At the r2SCAN meta-GGA level, Nb2CN in P4/mmm (+1% (001) biaxial strain) shows a lattice parameter a of 3.176 Å, a c-axis length of 4.422 Å, a density of 7.885 g/cc, a nearest-neighbor distance averaged over all atoms of 2.211 Å, a smallest first-neighbour distance of carbon of 2.211 Å and a maximum distance from C to its first-shell neighbors of 2.246 Å. According to r2SCAN+D3(BJ), NbReS2Te2 in Pmn21 has a lattice parameter a of 3.359 Å, a unit-cell parameter b of 6.063 Å, a c-axis length of 13.11 Å, a density of 7.445 g/cc, a nearest-neighbor distance averaged over all atoms of 2.526 Å and a smallest first-neighbour distance of niobium of 2.414 Å. At the r2SCAN meta-GGA level, rock-salt LiCl in Fm-3m shows a lattice parameter a of 5.082 Å and a density of 2.146 g/cc. Experiment gives it a = 5.13 Å (cF8) and a density of 2.07 g/cm³ (rock-salt). At the DFT (PBEsol) level, CdZn3S3Se in Pm (+0.5% (001) biaxial strain) shows a lattice parameter a of 6.469 Å, a unit-cell parameter b of 3.923 Å, a c-axis length of 6.760 Å, a density of 4.683 g/cc, a nearest-neighbor distance averaged over all atoms of 2.360 Å and a smallest first-neighbour distance of zinc of 2.305 Å.